Calculated properties

PBEsol run on Ir4CuB3 (I4/mcm), (001) surface finished: surface energy = 1.22 J/m2